At the WC level, the (0001) surface plane of hcp Al (9.4 Å film) (remark: doubtful) shows a density of states within about 0.2 eV of the Fermi level of 0.503 states/eV per atom. At the optB88-vdW level, the (010) surface plane of ordered ZrSi0.5Ge0.5 in Pmn21, no. 31 (14.0 Å film) shows a density of states within about 0.2 eV of the Fermi level of 0.502 states/eV per atom. According to GGA-PBE, the (010) surface plane of InAl5 in C2/m, no. 12 (4.5 Å film) (remark: doubtful) has a density of states within about 0.2 eV of the Fermi level of 0.472 states/eV per atom. According to r2SCAN meta-GGA, Ti2PbBiO6 in R3, no. 146 has a density of states within about 0.2 eV of the Fermi level of 0.328 states/eV per atom.